We ran HISS+SOC on the (11-20) surface of SrCuP (P-6m2) (10.1 Å film) and found that its calculated smallest direct gap is 0.991 eV.
When a neutral vacancy on the Rh sublattice (VRh) (next to 6 Rh and 6 Ru) in Rh$_{5}$Ru$_{4}$ (#139) (27 atoms per supercell) is calculated with PBEsol, the density of states within about 0.4 eV of the Fermi level is 1.082 states/eV per atom.